MgTe (space group F-43m, no. 216) was studied in AFQMC, where its bulk elastic modulus equals 38 GPa. MgIn2SnS4 (space group I-42m, no. 121) was studied in PET-OMAD-S (machine-learned potential), where its highest Γ-point phonon frequency of the simulation cell equals 365.5 cm-1.